Calculated properties

Compound & Space group & System & Theory & Remark & Result & lab value \\
\hline
IrZrLiGe & F$\bar{4}$3m, no. 216 & - & PBEsol & - & bulk modulus 162 GPa & - \\
Sn$_2$Si$_3$C$_4$Ge & P3m1, no. 156 & - & PBEsol & - & volume 14.4 Å³/atom & - \\
Pt$_2$HfS$_2$Se$_4$ & C2/m, no. 12 & - & DD-PBE0 & - & calculated smallest direct gap 1.493 eV & - \\
MgZnHgCl6 & Cm & - & PET-MAD-S 1.6+D3(BJ) (machine-learned potential) & - & bulk modulus 24 GPa & - \\
SnSrSO$_6$ & P312, no. 149 & - & BEEF-vdW & - & lowest optical phonon at the zone centre (negative if imaginary) 125.0 cm⁻¹ & - \\
Sc$_3$GeC & Pm$\bar{3}$m, no. 221 & - & PBEsol & - & volume 17.0 Å³/atom & - \\
ordered Hg$_{0.5}$Zn$_{0.5}$O & I$\bar{4}$2d, no. 122 & using the CdZnO$_2$ cell parameters & r2SCAN & - & mean distance to the nearest neighbour 2.014 Å; mean distance from the Hg site to its 4 nearest neighbours 2.244 Å & - \\
ordered Sn$_{0.1}$Ge$_{0.3}$Si$_{0.6}$ & Imm2, no. 44 & - & PET-MAD-S 1.6 (machine-learned potential) & - & elastic Debye temperature 406.6 K & - \\
SiGeN$_2$O & P2$_1$, no. 4 & - & BLYP & doubtful: it includes the strain energy of another functional's geometry & energy of mixing from Si2N2O and Ge2N2O in the Cmc21 structure 5.046 meV/atom & - \\
stannite Cu2ZnGeS4 & I-42m & -0.5% biaxial strain in the (001) plane & mBEEF & - & calculated band gap 0.92 eV & unstrained Cu2ZnGeS4 (stannite, I-42m): band gap 2.25 eV (300 K, direct) \\
InGa3P2Sb2 & P3m1 & - & r2SCAN & - & volume 25.9 Å³/atom & - \\
AuCaF$_5$ & P$\bar{1}$, no. 2 & (001) plane strained biaxially by -0.5% & r2SCAN & without LO-TO splitting & top optical phonon 604 cm-1 & - \\
Al$_5$Ru$_3$ & P$\bar{6}$m2, no. 187 & - & HSE06 & - & volume 14.4 Å³/atom & - \\
ordered GaAs$_{0.8}$P$_{0.2}$ & Imm2, no. 44 & - & r²SCAN+D3(BJ) & - & volume 21.9 Å³/atom & - \\
MoRhCu4 & F-43m & - & r2SCAN & - & density 10.16 g/cm³; mean distance to the nearest neighbour 2.490 Å; lattice constant a 6.665 Å; mean distance from the Mo site to its 16 nearest neighbours 2.794 Å & - \\
AgRbH$_2$I$_4$ & I222, no. 23 & - & HSE06 & - & calculated band gap 4.01 eV & - \\
Al$_2$PdRu & Fm$\bar{3}$m, no. 225 & - & SevenNet-l3i5 (machine-learned potential) & - & volume 13.9 Å³/atom & - \\
ZrCdK$_2$O$_4$ & I$\bar{4}$, no. 82 & using the K$_2$CdTiO$_4$ cell parameters & DD-r²SCANH & - & calculated smallest direct gap 6.489 eV & - \\
GaSc$_3$ & Pm$\bar{3}$m, no. 221 & - & PBEsol & - & elastic constant C44 47.84 GPa; Drude plasma energy (mean over directions) 3.584 eV; resistivity times mean free path, ρλ (mean over directions) 10.42 10⁻¹⁶ Ω m²; Poisson's ratio (Hill average) 0.252; longitudinal speed of sound in a polycrystal 5.406 km/s; transverse speed of sound in a polycrystal 3.114 km/s & - \\
Ni$_2$MoTi$_3$ & P4/mmm, no. 123 & - & SG4 & - & density of states within about 0.2 eV of the Fermi level 1.157 states/eV per atom & - \\
Pd$_2$YLa & P4/mmm, no. 123 & using the LaYAg$_2$ cell parameters & r²SCAN+SOC & - & density of states within about 0.2 eV of the Fermi level 0.763 states/eV per atom; mean Fermi velocity 4.869 10⁵ m/s & - \\
K2CdSnS4 & I-42m & at 3 GPa & PBEsol & - & volume 22.6 Å³/atom & - \\
Sr$_2$GeSiN$_4$ & I$\bar{4}$, no. 82 & - & PBEsol & - & elastic Debye temperature 500.8 K & - \\
FeRbTe$_2$ & C2/c, no. 15 & - & LDA & doubtful: it includes the strain energy of another functional's geometry & energy of formation -0.33 eV/atom & - \\
Al$_2$CuAg & P6$_3$mc, no. 186 & - & HSE12s & - & volume 15.7 Å³/atom & - \\
VZr$_3$P$_4$ & P3m1, no. 156 & - & HISS & - & density of states within about 0.2 eV of the Fermi level 0.325 states/eV per atom & - \\
InLuN$_2$ & I4$_1$/amd, no. 141 & - & PET-OMAD-S (machine-learned potential) & - & elastic constant C44 153.4 GPa; Poisson's ratio (Hill average) 0.197; longitudinal speed of sound in a polycrystal 5.367 km/s; transverse speed of sound in a polycrystal 3.296 km/s; elastic Debye temperature 463.8 K & - \\
MoZr$_4$ & I4/m, no. 87 & using the Ti$_4$Mo cell parameters & PBEsol & - & phonon-limited resistivity at 300 K 28.6 μΩ cm & - \\
Ta2RuV2N5 & P3m1 & - & r2SCAN & - & density 10.72 g/cm³; mean distance to the nearest neighbour 2.102 Å; lattice constant a 2.862 Å; lattice constant c 13.86 Å; mean distance from the Ru site to its 6 nearest neighbours 2.288 Å & - \\
GaGe2Sb & I-42d & at 4.5 GPa & r2SCAN & - & change in volume -6.462 % & - \\
Cd$_2$SiGeP$_2$Bi$_2$ & C2, no. 5 & - & PET-OMat-S (machine-learned potential) & - & shear modulus (Hill average) 17.73 GPa; Young's modulus (Hill average) 46.96 GPa; highest zone-centre vibration of the computed cell 389.2 cm⁻¹; energy of mixing from CdGePBi and CdSiPBi in the I212121 structure -0.783 meV/atom; Poisson's ratio (Hill average) 0.324; longitudinal speed of sound in a polycrystal 3.400 km/s & - \\
RhCu3Al4 & P4/mmm & - & MACE-MPA-0 (machine-learned potential) & without LO-TO splitting & top optical phonon 340 cm-1 & - \\